DFT results

Task: estimate the r2SCAN meta-GGA result for CuZn₂InSe₄ (#121).
Answer: volume 23.6 Å³ per atom

Task: estimate the HSE06 hybrid DFT result for CuBC₄N₄ (#215).
Answer: volume 16.1 Å³ per atom

Task: estimate the B3LYP result for Ag₂CdSiTeS₃ (#8).
Answer: volume 25.9 Å³ per atom

Q: What does r2SCAN meta-GGA give for Zr3Sn7O20 (Cmmm)?
A: The volume is 12.4 Å³ per atom.